Simulation summary

We ran dielectric-dependent r2SCAN hybrid on r2SCAN geometries on Cu replacing In at a full screw dislocation in indium phosphide (F-43m) (Burgers vector 1/2⟨110⟩, line along ⟨110⟩, core structure: glide set, reconstructed with a double period, one defect per 16.7 Å of line) (remark: the same calculation in r2SCAN missed its lab check in Si) and found that its dislocation binding energy with the Fermi level at the middle of the band gap, positive if attractive, defect charge -2 in the bulk and 0 at the dislocation core is 1.50 eV.
When an O atom (bonded to 2 In, 1 Ga and 1 Zn; 2.90 Å from the defect) at an O vacancy holding one H (charge +1; as H on metal; the missing O was bonded to 2 In and 2 Ga; nearest metals In at 2.1 Å, Ga at 2.2 Å, Ga at 2.4 Å, In at 2.5 Å and Zn at 2.9 Å) in amorphous In-Ga-Zn oxide (In:Ga:Zn = 2:3:1) is calculated with r2SCAN (remark: such values missed their lab check; a learned potential made the glass), the C_Q (e²qQ/h) of ¹⁷O is 5.81 MHz and the quadrupolar asymmetry is 0.47.
When Al–ligand bond cleavage on Al-terminated Ni2Al3(10-11) (Al(N(CH3)2)Cl* → AlCl* + N(CH3)2*) is calculated with optB88-vdW//rev-vdW-DF2 (remark: this method puts whole depositions too far uphill), the ΔrE for separately adsorbed species is -0.17 eV.
We ran r2SCAN on the B interstitial in zinc-blende aluminum arsenide (in the energetically most favorable arrangement on its migration route) (remark: a rival form or path lies close; not checked against measurements) and found that its trace of the relaxation volume tensor for q = -1, EF at the VBM is 17.0 Å^3 and its charge-state -1 relaxation volume, Fermi level pinned to the conduction band edge is 20.1 Å^3.
We ran RPBE on rescaled r2SCAN geometries on a freestanding 0.71 nm (111) film of silver (Fm-3m) (thickness: 3 atomic layers, top-side adsorbate: ordered N at 6.9 atoms/nm², temperature: 300 K, transport direction: [1-21]) (remark: not checked against measurements) and found that its ballistic conductance per unit width at E − EF = -0.2 eV is 4.93 G₀/nm, its ballistic conductance per unit width at E − EF = -0.1 eV is 4.67 G₀/nm, its ballistic conductance per unit width at E − EF = +0.1 eV is 3.32 G₀/nm and its ballistic conductance per unit width at E − EF = +0.2 eV is 3.83 G₀/nm.
When Ag diffusion by exchange with a vacancy in IrAl (Pm-3m) (substitutional on the Al site, paired with V_Al) is calculated with PBEsol on r2SCAN geometries (remark: not checked against measurements; may not be converged with the cell's size), the vacancy–solute binding energy, positive for attraction is -0.23 eV.
When Zr on Si's site next to a vacancy of O in alpha-quartz SiO2 (P3221) (in its lowest form at each charge) is calculated with HSE06 (remark: the supercell may bias an open shell's anisotropy; not checked against measurements), the min eig(Pij), elastic dipole tensor, q = -1, EF − E_VBM = 0 (positive for expansion) is -0.7 eV, the elastic dipole tensor, middle principal component, q = -1, EF at VBM, positive if the defect expands the lattice is 4.8 eV and the largest eigenvalue of the defect force-dipole tensor at charge -1, with the Fermi level at the valence band edge (positive when the defect expands the lattice) is 7.5 eV.
When interstitial H in a non-crystalline In-Sn-Zn mixed oxide (In:Sn:Zn = 4:1:1 by moles of metal) (number of atoms: 150, sample index: 4) is calculated with HSE06 (relaxed in HSE06) (remark: a learned potential made the glass; not checked against measurements; the RPA puts such levels lower in energy), the level depth EC − ε(+1/-1) with each charge at its own most stable site (charge -1 limited to the hydride form) is -1.34 eV and the Ec − E(+1/-1), lowest-energy site for each charge state is -0.93 eV.
When the band of the antisymmetric C-H stretch of CH3 bonded to N (the 3rd highest in wavenumber of 3 such; 2 modes per cell) at the reacting site after the step SiMe2(NMe2)2 → SiMe2(NMe2)* + NMe2* on bare monoclinic HfO2(-111) (1.3 nm² cell) is calculated with PBEsol (remark: not checked against measurements; the product may have lower forms; rough, from few k-points), the infrared intensity per cell, sum of the two in-plane polarizations is 48 km/mol.
When a C-on-Si substitution neighboring a Ge-on-Si substitution in beta-silicon nitride (total spin moment of 1 μB in the +1 charge state and 0 μB in the 0 charge state, with a metastable structure in the 0 charge state) is calculated with DD-r2SCAN (remark: one vibration describes it poorly; from an extrapolated curve; such values missed their lab check), the Huang–Rhys factor S for relaxation in charge state +1 from the geometry of charge state 0 is 34.
We ran HSE06 (relaxed in HSE06) on H_i defect in amorphous Ga-Zn oxide, cation ratio Ga:Zn = 2:1 (model 3 (168 atoms/cell), Fermi level at EC, reservoir ½H2) (remark: a learned potential made the glass; not checked against measurements) and found that its energy of formation at the most favourable site (charge -1, only the hydride included at -1) is 0.19 eV.
When the formation of solid tungsten from WCl5(g) and 5/4 Si2H6(g) with release of 5/2 SiCl2(g) and 15/4 H2(g) is calculated with optB88-vdW//rev-vdW-DF2 (remark: this method missed its lab check, putting depositions too far uphill), the ΔE_rxn (electronic) is 0.28 eV, the reaction free energy at 200 °C with each gas at 1 bar is -2.37 eV, the reaction free energy at 300 °C with each gas at 1 bar is -2.86 eV and the reaction free energy at 400 °C with each gas at 1 bar is -3.36 eV.
When a Be-on-Ga substitution neighboring an As vacancy in CuAu-type In0.5Ga0.5As (In and Ga in alternate (001) planes (the real alloy is mostly random), charge 0, atom: In with 3 As at 2.68 to 2.75 Å and 1 In at 3.02 Å, 2.1 Å from the defect) is calculated with HSE06 ΔSCF on r2SCAN geometries (remark: such values missed their lab check, which had only other elements; one k-point can split like atoms by about 0.3 eV), the In 3d binding energy shift with respect to the pristine bulk is -0.03 eV.
We ran r2SCAN-D4/SMD//B3LYP-D4 with 12 explicit outer waters on the aqueous equilibrium [Zn(C2H8N2)2(H2O)2]²⁺ + C2H8N2 ⇌ [Zn(C2H8N2)3]²⁺ + 2 H2O (ligand, in any protonation state: ethylenediamine) (remark: the same calculation in ωB97M-V/SMD missed its lab check; the method's mean absolute error on like measurements is 2.9 log units; a structure keeps a stray imaginary mode) and found that its log₁₀ K_bind (25 °C) is 2.0.
We ran ωB97X-D3(BJ) on the gas-phase silylation MoF5 + SiH2Cl2 → Mo(SiHCl2)F4 + HF and found that its ΔS‡(298 K, 1 bar) relative to separated reactants on the doublet surface is -173.1 J/(mol K) and its ΔZPVE from the separated reactants to the doublet TS is -2.6 kJ/mol.
When a regular C-C bond with added 2 F (charge 0; 0.4 Å into the 4H-SiC from the interface at the Si face (0001) of 4H-SiC; nearest its centre are C at 1.2 Å, C at 1.2 Å and F at 1.3 Å) in a stack of 4H-SiC/SiO2 heterostructure formed on the polar faces (model no. 4) is calculated with PBEsol on HSE06 geometries (remark: atoms' shifts narrowly missed their lab check; one small model of the interface; a bond of the stack has broken; the named bond stays whole, and another breaks), the defect-induced initial-state C 1s core-level shift for one atom 3.7 Å from the defect center is -0.13 eV, the defect-induced initial-state Si 2p core-level shift for one atom 3.8 Å from the defect center is 0.02 eV, the defect-induced initial-state O 1s core-level shift for one atom 3.8 Å from the defect center is -0.18 eV, the defect-induced initial-state Si 2p core-level shift for one atom 3.9 Å from the defect center is -0.06 eV, the defect-induced initial-state C 1s core-level shift for one atom 4.0 Å from the defect center is 0.03 eV and the defect-induced initial-state Si 2p core-level shift for one atom 4.1 Å from the defect center is -0.14 eV.